amorphous SiO2 with 4.1 OH per nm², band of the O-H stretch of hydrogen-bonded OH bonded to Si (the higher in wavenumber of 2 such; one mode per cell) at the reacting site before the step O-H* + Si(nPr)(OMe)3 → O-Si(OMe)3* + C3H8, 1.5 nm² cell / PBEsol (remark: such values missed their lab check in r2SCAN+rVV10; one small patch, and a learned potential made the glass) / harmonic wavenumber: 3364 cm-1
c-elemental silicon, S_Si–H_i complex, most stable configuration of each charge state / HSE06 (remark: a charge isn't stable at this strain) / change in formation energy at -2% biaxial strain in the (001) plane in the most favourable orientation (charge 0): -16 meV / change in formation energy at +2% biaxial strain in the (001) plane in the most favourable orientation (charge 0): -154 meV / change in formation energy at +1% strain under uniaxial stress along [110] in the most favourable orientation (charge 0): -26 meV
rhombohedral dibismuth triselenide, point defect Pd_i, atoms exchanged with reservoirs of the pure elements / rev-vdW-DF2 with HSE06 band edges (remark: a lower state may be missing; not checked against measurements) / formation energy with Fermi level in mid gap: 0.46 eV / most stable charge with Fermi level in mid gap: 1 e
monoclinic ZrO2 (P21/c), interstitial O, net spin 1 μB at charge +1 and 0 μB at charge 0 / DD-r²SCAN (remark: one charge is never the lowest (negative U); one vibration describes it poorly; from an extrapolated curve; such barriers missed their lab check, and real ones can be far lower) / Marcus capture barrier (electron capture at charge +1): 1.52 eV
reaction 3 MoO2Br2(g) + 8 HCOOH(g) → Mo(s) + 2 MoOBr3(g) + 8 CO2(g) + 4 H2(g) + 4 H2O(g) / optB88-vdW//rev-vdW-DF2 (remark: this method missed its lab check, putting depositions too far uphill) / electronic reaction energy: 0.59 eV / reaction free energy with each gas at 1 bar (200 °C): -4.28 eV / reaction free energy with each gas at 1 bar (300 °C): -5.13 eV / reaction free energy with each gas at 1 bar (400 °C): -5.99 eV
OsSi (osmium monosilicide) (Pm-3m), freestanding 3.95 nm thick membrane with (110) surface orientation, made, 19-layer slab at 300 K, current in the [001] direction / PBEsol on rescaled r²SCAN geometries (remark: not checked against measurements) / ballistic conductance per width: 24.8 G₀/nm / ballistic conductance per cross-sectional area: 0.487 ×10¹⁵ S/m² / ratio to the bulk's ballistic conductance per area: 1.09 / ratio to the bulk's conductivity (at the same constant relaxation time): 0.822
Mn dissolved interstitially in low-k organosilicate glass (SiCOH) with two CH3 groups for every three Si, q = 0, mean over supercells / DD-PBE0 on r²SCAN geometries (remark: not checked against measurements; the glass is a bond-switching model) / barrier to migrate 10 Å from its lowest site: 2.76 eV
reaction WOF4* + Si* → WOF3* + SiF* on Si-terminated tetragonal WSi2(112) precovered with 12.9 O per nm², in-plane cell area 1.24 nm² / r²SCAN+rVV10//rev-vdW-DF2 (remark: the same calculation in rev-vdW-DF2 missed its lab check on clean surfaces' barriers; the barrier may be too high, as the path starts above the reactants' lowest state; the surface itself rearranges; the layer rearranges into a higher form than its reference, and a lower one may exist; may include a further rebuilding of the surface; the clean surface was searched harder than the layer; it binds differently on the clean surface) / energy of the transition state less that on the clean surface, both relative to the gas: 2.85 eV
exchange reaction HfH3F(g) + BH3(g) → HfH4(g) + BH2F(g) / r²SCAN-D4//ωB97X-D3(BJ) (remark: not checked against measurements) / reaction enthalpy at 298 K: 108.7 kJ/mol
a shorted capacitor of polar (Pca21) Hf0.5Zr0.5O2 (001) between O-ended RuO2(100) electrodes, 8 cation planes thick, ordered alloy, rutile RuO2 strained to fit the film, abrupt single-domain model, polarization counted from cubic fluorite, with 1 O removed for each outermost cation at its top interface / r²SCAN+rVV10 (remark: not checked against measurements; an electrode reconstructed) / voltage on the top electrode that makes both polarities equally stable (to first order): -0.42 V
wurtzite ZnO (P63mc), Cu on Zn's site next to a vacancy of O, net spin 0 μB at charge +1 and 1 μB at charge 0 / HISS + one-dimensional multiphonon theory with HSE06 coupling (remark: a lower electronic state was found; one charge is never the lowest (negative U); one vibration describes it poorly; the carrier changes its orbital on the way; from an extrapolated curve; other routes probably dominate; such values missed their lab check badly, and real capture can be far faster) / direct multiphonon capture cross-section at 300 K (electron capture at charge +1): 3.7e-22 cm²
SiI2OCH3* dissociation into CH3O* + SiI2* on the silicon-terminated (210) surface of HfSi (b < c < a setting) / rev-vdW-DF2 / O-Si distance in the transition state (breaking bond): 2.66 Å / magnitude of the transition state's imaginary frequency (rigid slab): 142 cm-1 / net Bader charge on the adsorbate in the transition state: -0.94 e / zero-point correction to the forward barrier: -0.04 eV
ZrSiO4 (I41/amd), P on Si's site, charge -2, spin 1/2, about C1 symmetry, nucleus: O with 1 P at 1.66 Å and 2 Zr at 2.10 to 2.22 Å, 1.66 Å from the atom with the most spin / r²SCAN on HSE06 geometries (remark: this charge is never the stable one; in a test radical the isotropic part was over 25% off the all-electron value) / isotropic ¹⁷O hyperfine coupling a: -59.4 MHz / axial ¹⁷O hyperfine coupling b (A∥ = a + 2b): -14.4 MHz
Re(0001) (clean surface), ordered monolayer of the thiol C6H6S (R-SH → RS* + ½ H2, R = phenyl) / BEEF-vdW on rev-vdW-DF2 geometries (remark: not checked against measurements; a small difference, which magnifies errors) / reaction energy per added molecule (on going from 4.36 to 5.08 per nm², negative if favourable): -1.4 eV
elementary step CH3C(CH3)NCHCHN* + * → CH3C(CH2)NCHCHN* + H* on NiAl(100) with Al termination / harmonic transition-state theory on RPBE//rev-vdW-DF2 / log10 of the forward rate constant in s⁻¹ (200 °C): 4.1 / log10 of the forward rate constant in s⁻¹ (300 °C): 5.7 / log10 of the forward rate constant in s⁻¹ (400 °C): 6.9 / log10 of the backward rate constant in s⁻¹ (300 °C, per site at unit coverages): 1.3
amorphous In-Ga oxide (In:Ga = 1:1), Ga atom (bonded to 4 O; 2.87 Å from the defect) at interstitial H (charge +1; as a hydroxyl; nearest metals In at 2.5 Å, Ga at 2.7 Å, In at 2.7 Å, In at 2.8 Å and Ga at 2.9 Å) / r2SCAN (remark: not checked against measurements; a learned potential made the glass; without the cell's charged background, about 0.2 eV higher per unit of positive charge; with the core hole its sign may differ) / initial-state Ga 1s binding-energy shift (relative to its element's mean in the defect-free film): -0.42 eV / initial-state Ga 1s binding-energy shift (relative to the same atom without the defect): -0.02 eV
gas-phase protolytic ligand exchange between MoCl5 and CH3C(O)OH forming Mo(CH3C(O)O)Cl4 and HCl / collision-limit rate theory on PBE0-D3(BJ)//ωB97X-D3(BJ) (ωB97X-V for some structures) (remark: the same calculation in ωB97M-V missed its lab check on rates; no saddle was found, and the real rate may be far lower) / log10 of an upper bound on the rate constant in cm³ molecule⁻¹ s⁻¹ (100 °C, high-pressure limit): -9.6 / log10 of an upper bound on the rate constant in cm³ molecule⁻¹ s⁻¹ (200 °C, high-pressure limit): -9.8 / log10 of an upper bound on the rate constant in cm³ molecule⁻¹ s⁻¹ (300 °C, high-pressure limit): -9.9 / log10 of an upper bound on the rate constant in cm³ molecule⁻¹ s⁻¹ (400 °C, high-pressure limit): -10.1
the reaction Ru(C2H5)Cp(CO)2* → Ru(cyclo[CCHCHCHCH])(C2H5)(CO)2* + H* on Ru(10-15) precovered with 4.1 C2H5 per nm², 1.69 nm² cell / r²SCAN+rVV10//rev-vdW-DF2 (remark: the same calculation in rev-vdW-DF2 missed its lab check on clean surfaces' barriers; the barrier may be far too high, as the path may not begin at the reactant's lowest pose; any barrier to entering the layer is left out) / energy of the transition state relative to the gas-phase reactant: -1.94 eV
interstitial H near the interface of Si3N4 on GaN(1-100), 2.2 Å into the GaN from interface 2, bonded to 1 N at charge +1, bonded to 3 Ga at charge -1 / HISS (remark: one site in one model; its rebonding leaves an atom further out short of a bond; the defect moves or rebonds away from this site; the H stays a proton, with its electrons on the stack's own atoms; the same calculation in HSE06 missed its lab check) / effective correlation energy U (charge 0): -0.38 eV
TaN (tantalum(III) nitride) (P-62m), vacancy-mediated Ge diffusion, Ta-substitutional, in a pair with V_Ta, rich limits at Δμi = 0 or zero vacancy formation energy, whichever is reached first, without other compounds / r2SCAN (remark: this method missed its lab check; may not be converged with the cell's size; a structure wasn't relaxed in its final electronic state; diffusion in real samples may be far faster) / activation energy of diffusion with equilibrium vacancies (Ta-rich): 7.07 eV / activation energy of diffusion with equilibrium vacancies (N-rich): 4.37 eV
the reaction Ti(C6H6)2(g) + 2 SiH4(g) → TiSi2(s) + C6H6(g) + 3 C2H2(g) + 4 H2(g) / optB88-vdW//rev-vdW-DF2 (remark: this method missed its lab check, putting depositions too far uphill) / electronic reaction energy: 5.36 eV / reaction free energy with each gas at 1 bar (200 °C): 1.67 eV / reaction free energy with each gas at 1 bar (300 °C): 0.98 eV / reaction free energy with each gas at 1 bar (400 °C): 0.27 eV
Sb ad-cluster of 2 atoms on Rh(111), non-reacted adsorption configuration / r²SCAN+rVV10 (remark: this method missed its lab check; the slab's magnetism may be an artefact) / energy of the heaped or upright form less the flat-lying form: 3.76 eV
(100) crystal plane of beta-phase ZrF4, as a surface, ligand transfer F* + Ga(NMe2)3 → NMe2* + GaF(NMe2)2, which hands NMe2 to a top Zr atom (originally bonded to 6 F), surface area of 1.54 nm² per cell / HSE06-D3(BJ)//r²SCAN+rVV10 (remark: r2SCAN+rVV10 missed its lab check on barriers; a lower path may exist; a more strongly bound state lies off this path) / overall barrier (largest rise from any state to a later one, desorption included): 1.66 eV
Nb diffusion along the Cu(111)/β-Si3N4(0001) coincidence interface, 9:1 coincidence cell, rotation angle 0°, Si3N4 strained by -0.3% and -0.3% / PBEsol (remark: the same calculation in r2SCAN missed its lab check; an idealized interface) / migration barrier of the pair of substitutional Nb and a vacancy on Cu sites (along [-101]): 1.82 eV / migration barrier of the pair of substitutional Nb and a vacancy on Cu sites (along [1-21]): 1.82 eV